{"formula": "w-AlN", "case": "S_N–Zr_Al pair, charge 0, spin 1, about C3v symmetry, nucleus: Al with 4 N at 1.83 to 1.91 Å, 3.2 Å from the atom with the most spin, mean of 6 alike", "xc": "DD-PBE0 on HSE06 geometries", "remark": "the sign means little, as η is near 1", "²⁷Al quadrupolar coupling constant [MHz]": -3.84}